rev-vdW-DF2//r2SCAN+rVV10 gives the etch step (*O)SiF3 + HF(g) + NH3(g) → *OH + NH3(g) + SiF4(g) (HF breaking the last Si-O back bond, with NH3 as the proton's relay; once the site has reacted with 2 HF) on amorphous SiO2 with 4.1 OH per nm² (at a site where one Si atom starts bonded to F at 1.57, F at 1.57, F at 1.57, O at 1.59 Å, 1.45 nm² cell) (remark: not checked against measurements; a proton is already shared or passed in the adsorbed state; a structure isn't fully relaxed; one patch of a glass that a learned potential made; one site of one small amorphous model; the surface is metastable, as it has a lower form) a co-adsorption energy of both molecules before reaction (negative if bound) of -1.76 eV.